Task: estimate the r²SCAN+rVV10 result for the (11-20) surface of ZrNb5 [P-3m1].
Answer: work function 4.5 eV

Q: What does r²SCAN give for the (101̄1) facet of trigonal Sc₃HfTe₄ [P3̄m1, #164]?
A: The work function is 3.6 eV.

Q: What does r²SCAN give for the (101̄6) facet of hexagonal MgTi₄GeN₄ [P6₃/mmc, #194]?
A: The work function is 4.1 eV.

Q: What does r²SCAN give for the (110) facet of tetragonal Nb₄SiSb₂ [I4/mcm, #140]?
A: The work function is 4.8 eV.

Q: What does r²SCAN give for the (041) surface of Hf2NbAl [Cmcm]?
A: The work function is 3.9 eV.

Task: estimate the GGA-PBEsol result for the (213̄1) facet of hexagonal LaPd₂Cd₃ [P6/mmm, #191].
Answer: work function 3.8 eV

Q: What does GGA-PBEsol give for the (310) surface of TaNiB2 [C2/m] (no spin)?
A: The work function is 4.9 eV.

Q: What does r²SCAN give for the (102) facet of orthorhombic LaCu₂O₄ [Cmmm, #65]?
A: The work function is 4.6 eV.

Task: estimate the r²SCAN+rVV10 result for the (101̄2) facet of hexagonal Hf₄GeN₃ [P6₃/mmc, #194].
Answer: work function 3.4 eV

Task: estimate the r²SCAN result for the (103) facet of tetragonal Co₂OsGe₄ [I4₁/a, #88] (nonmagnetic calculation).
Answer: work function 4.8 eV

Task: estimate the GGA-PBEsol result for the (110) facet of tetragonal Ru₂Be₃Ge [P4/mmm, #123].
Answer: work function 4.8 eV

Task: estimate the GGA-PBEsol result for the (210) surface of Ti3Cu [Pm-3n].
Answer: work function 3.9 eV